Simulation summary

Crystal	Case	Method	Remark	Log10 of the binding constant at 25 °C
reaction [Fe(H2O)6]³⁺ + NH3 ⇌ [Fe(NH3)(H2O)5]³⁺ + H2O in aqueous solution	-	PBE0-D3(BJ)/SMD//B3LYP-D4 with 12 explicit outer waters	the same calculation in ωB97M-V/SMD missed its lab check; the method's mean absolute error on like measurements is 2.2 log units	4.1
the aqueous equilibrium [Pt(H2O)4]²⁺ + C2H3N3 ⇌ [Pt(C2H3N3)(H2O)3]²⁺ + H2O	ligand, in any protonation state: 1,2,4-triazole	r²SCAN-D4/SMD//B3LYP-D4 with 12 explicit outer waters	the same calculation in ωB97M-V/SMD missed its lab check; the method's mean absolute error on like measurements is 1.9 log units	11.6
reaction [Ru(NH2OH)(H2O)5]³⁺ + NH2OH ⇌ [Ru(NH2OH)2(H2O)4]³⁺ + H2O in aqueous solution	ligand, in any protonation state: hydroxylamine	r²SCAN-D4/SMD//B3LYP-D4 with no outer waters	the same calculation in ωB97M-V/SMD missed its lab check; the method's mean absolute error on like measurements is 8.8 log units	11.0
the aqueous equilibrium [Fe(CN)2(H2O)4]⁺ + CN⁻ ⇌ [Fe(CN)3(H2O)3] + H2O	ligand, in any protonation state: cyanide	PBE0-D3(BJ)/SMD//B3LYP-D4 with 12 explicit outer waters	the same calculation in ωB97M-V/SMD missed its lab check; the method's mean absolute error on like measurements is 2.2 log units	7.9